Calculated properties

With r2SCAN meta-GGA, we obtain for AuGa2 deposited on β-Ga2O3(100) an interfacial energy per unit area (γ_int) of 1.28 J/m^2.
Calculations on orthorhombic Sc2Se3(001) on top of cubic La2O3(110) with r2SCAN+rVV10 with HSE06 band edges yield a hole barrier from the film into the substrate of 1.53 eV and an electron barrier from the substrate into the film of -2.13 eV.
With r2SCAN+rVV10, we obtain for P63/mmc MoSe2(0001) on P3121 Te(10-10) an ideal work of separation of 0.29 J/m^2, a shortest film–substrate distance of 3.43 Å and an interface dipole of 0.06 eV.
With HSE06 + SOC, we obtain for the InP–Cd0.3125Mg0.6875S0.125Se0.875 heterointerface, strained to InP (110) a hole barrier from the first layer into the second layer of 1.024 eV, a calculated band gap of the first layer of 1.384 eV and a calculated band gap of the second layer of 2.750 eV.